First-principles data

formula	symmetry	system	functional	remark	highest optical phonon frequency at Γ [cm^-1]
TiV3CN3	Pm-3m, cubic	-	PBEsol	without LO-TO splitting	605
CsLaTl2I6	R3, rhombohedral	lattice fixed to that of RbLaTl2I6	r²SCAN	without LO-TO splitting	128